r2SCAN-L run on C10H5Cl2NO2 (P-1), at 2 GPa (remark: doubtful) finished: direction-averaged hole mass mh (harmonic mean) = 4.903 m0
PBEsol run on Cu1 Hg1 Ta1 (P4/nmm) finished: volume = 16.8 Å^3/atom
PBEsol+SOC run on Al2 Cd1 Mn1 (I4/mmm), on the lattice of MnGaAl2 finished: density of states within about 0.2 eV of the Fermi energy = 0.276 states/eV per atom, maximum local spin moment = 1.220 μ_B, largest absolute orbital contribution to an atom's magnetic moment = 0.030 μ_B
mTASK run on C8H18N2O4 (C2/m) finished: calculated minimum direct band gap = 6.962 eV
r2SCAN run on Ti2Ni2In (P4/mbm) finished: volume = 14.8 Å^3/atom
TM run on Ge2 Ni1 O8 Pd1 (Imm2) (remark: doubtful: the average over energy may be far from the value at the Fermi level itself, and can even change the other way) finished: density of states within about 0.4 eV of the Fermi energy = 0.250 states/eV per atom
PBEsol+SOC run on Fe7 In1 N2 (Fm-3m), -0.75% biaxial strain in the (001) plane finished: magnetization M = 1.16 μB/atom
rSCAN run on Bi2 Cu1 K4 Rb1 (R-3m) finished: direction-averaged hole mass mh (harmonic mean) = 0.764 m0
MACE-MPA-0 (machine-learned potential) run on As1 B1 Mg1 O5 (P3121) finished: volume = 10.7 Å^3/atom
r2SCAN+rVV10 run on Co3 Ge1 (P63/mmc) finished: volume = 11.2 Å^3/atom
EAM (force field) run on Al1 Co1 Ni5 (I4mm) (remark: doubtful: it relaxed to a cell whose proportions differ from the given one's by over 8%; without LO-TO splitting) finished: ω_max(Γ) = 304 cm⁻¹
MACE-MPA-0 (machine-learned potential) run on C1 Ge2 Ni2 Y2 (C2/m) finished: volume = 16.3 Å^3/atom